With SOGGA, we obtain for VMo$_{2}$PtSe$_{8}$ (P2/m) (remark: doubtful: it includes the strain energy of another functional's geometry) a formation energy of -0.42 eV per atom.